- W(110) on ZnO(11−20) (wurtzite structure): r2SCAN+rVV10 (remark: this method failed a lab check: a work of adhesion's change between two substrates) work of interfacial separation per unit area 2.48 J m⁻², min(W_sep, 2γ_metal) 2.48 J m⁻², contact angle θ 112 °
- GeSe(001) deposited on triclinic HfZrO4(001) [baddeleyite (001)]: r2SCAN+rVV10 interface separation energy 0.49 J m⁻², shortest nearest-neighbour distance across the interface 2.01 Å, interface dipole potential -0.01 eV
- Ti9Se2(010) deposited on PtO2(100): r2SCAN+rVV10 (remark: this method failed a lab check: work of separation) interface separation energy 4.95 J m⁻²
- AlInN2(010) [wurtzite (10-10)] deposited on MnF2(110): r2SCAN+rVV10 interface separation energy 0.91 J m⁻², shortest nearest-neighbour distance across the interface 2.11 Å, interface dipole potential -1.20 eV
- CuSbS2(001) deposited on Bi2Se3(0001): r2SCAN+rVV10 interface separation energy 0.33 J m⁻², shortest nearest-neighbour distance across the interface 3.38 Å, interface dipole potential -0.37 eV
- Tl(0001) on B-ended TaB2(0001) (aluminium diboride structure): r2SCAN+rVV10 work of interfacial separation per unit area 1.37 J m⁻², min(W_sep, 2γ_metal) 0.94 J m⁻², contact angle θ 0 °, interlayer distance at the interface 2.61 Å
- La2BiO2(101) deposited on AgYTe2(101): r2SCAN+rVV10 (remark: this method failed a lab check: work of separation) interface separation energy 1.11 J m⁻²
- Ta5N6(10-10) deposited on Sr3SiO(010): r2SCAN+rVV10 (remark: this method failed a lab check: work of separation) interface separation energy 2.57 J m⁻²
- Ta2Si(112) deposited on Ca2Ge(100): r2SCAN+rVV10 (remark: this method failed a lab check: work of separation) interface separation energy 2.31 J m⁻²
- film of Ir(111) on Hf-terminated SrHfO3(101) (orthorhombic perovskite structure): r2SCAN+rVV10 (remark: this method failed a lab check: a work of adhesion's change between two substrates) work of interfacial separation per unit area 1.55 J m⁻², min(W_sep, 2γ_metal) 1.55 J m⁻², contact angle θ 118 °
- film of Pd(111) on YAlO3(100) (orthorhombic perovskite structure): r2SCAN+rVV10 (remark: this method failed a lab check: a work of adhesion's change between two substrates) work of interfacial separation per unit area 1.43 J m⁻², min(W_sep, 2γ_metal) 1.43 J m⁻², contact angle θ 104 °
- Pd(111) deposited on VIr3(111): r2SCAN+rVV10 interface separation energy 4.74 J m⁻², shortest nearest-neighbour distance across the interface 2.69 Å, work function difference (Pd minus VIr3) -0.10 eV
- InGaO3(10-12) deposited on Na2S(110): r2SCAN+rVV10 interface separation energy 0.95 J m⁻², shortest nearest-neighbour distance across the interface 2.27 Å, interface dipole potential 2.34 eV
- P-6m2 MoP(10-11) on R32 Ni3Se2(10-11): r2SCAN+rVV10 interface separation energy 2.51 J m⁻², shortest nearest-neighbour distance across the interface 2.18 Å, work function difference (MoP minus Ni3Se2) -0.42 eV
- YNiBi(110) deposited on hexagonal MoTe2(0001): r2SCAN+rVV10 interface separation energy 0.71 J m⁻², shortest nearest-neighbour distance across the interface 2.54 Å, interface dipole potential -0.51 eV
- Al(111) deposited on LiZn(111): r2SCAN+rVV10 interface separation energy 1.27 J m⁻², shortest nearest-neighbour distance across the interface 2.56 Å, work function difference (Al minus LiZn) 1.15 eV
- ZnGeAs2(110) deposited on AlInP2(100) [zincblende (110)]: r2SCAN+rVV10 interface separation work (W_sep) 1.89 J m⁻², smallest atom-to-atom distance between the two slabs 2.33 Å, interface dipole energy 0.02 eV
- film of Pd(111) on YVO4(100) (zircon structure): r2SCAN+rVV10 (remark: this method failed a lab check: a work of adhesion's change between two substrates) work of interfacial separation per unit area 0.89 J m⁻², min(W_sep, 2γ_metal) 0.89 J m⁻², contact angle θ 122 °
- CaO(100) deposited on AlInN2(010) [wurtzite (10-10)]: r2SCAN+rVV10 interface separation energy 1.10 J m⁻², shortest nearest-neighbour distance across the interface 2.23 Å, interface dipole potential -1.93 eV
- Mo3Ge(100) deposited on LaVO4(001): r2SCAN+rVV10 (remark: this method failed a lab check: work of separation) interface separation energy 1.51 J m⁻²
- Mg(0001) deposited on Ta3B2(100): r2SCAN+rVV10 interface separation energy 2.46 J m⁻², shortest nearest-neighbour distance across the interface 2.36 Å, work function difference (Mg minus Ta3B2) -0.44 eV
- BaGeF6(10-10) deposited on Na4OI2(001): r2SCAN+rVV10 interface separation energy 0.19 J m⁻², shortest nearest-neighbour distance across the interface 2.37 Å, interface dipole potential -0.01 eV
- ZrGe2(001) deposited on AgGaTe2(101): r2SCAN+rVV10 (remark: this method failed a lab check: work of separation) interface separation energy 0.88 J m⁻²
- TaTe4(100) deposited on rhombohedral InSe(0001): r2SCAN+rVV10 (remark: this method failed a lab check: work of separation) interface separation energy 0.24 J m⁻²
- Li(110) on Ti-ended Ti5Si3(0001) (Mn5Si3 structure): r2SCAN+rVV10 work of interfacial separation per unit area 1.90 J m⁻², min(W_sep, 2γ_metal) 1.10 J m⁻², contact angle θ 0 °, interlayer distance at the interface 1.33 Å
- WN(0001) deposited on trigonal Si3N4(10-10): r2SCAN+rVV10 (remark: this method failed a lab check: work of separation) interface separation energy 3.82 J m⁻²
- YAg(110) deposited on Cu2SnTe3(010): r2SCAN+rVV10 interface separation energy 1.58 J m⁻², shortest nearest-neighbour distance across the interface 2.56 Å, work function difference (YAg minus Cu2SnTe3) -1.09 eV
- Cu15Si4(110) deposited on YZn(110): r2SCAN+rVV10 interface separation energy 3.10 J m⁻², shortest nearest-neighbour distance across the interface 2.39 Å, work function difference (Cu15Si4 minus YZn) 0.97 eV
- Fm-3m Al(110) on P-4m2 AlInAs2(112) [zincblende (110)]: r2SCAN+rVV10 (remark: this method failed a lab check: work of separation) interface separation energy 0.95 J m⁻²
- NiBr2(0001) deposited on Mg2Si(110): r2SCAN+rVV10 interface separation energy 0.29 J m⁻², shortest nearest-neighbour distance across the interface 3.23 Å, interface dipole potential 0.76 eV
- Cu2ZnSiS4(010) deposited on SrZn2As2(0001): r2SCAN+rVV10 interface separation energy 0.54 J m⁻², shortest nearest-neighbour distance across the interface 2.38 Å, interface dipole potential 0.07 eV
- film of Al(001) on KCl(001) (rock salt structure): r2SCAN+rVV10 (remark: this method failed a lab check: a work of adhesion's change between two substrates) work of interfacial separation per unit area 0.24 J m⁻², min(W_sep, 2γ_metal) 0.24 J m⁻², contact angle θ 143 °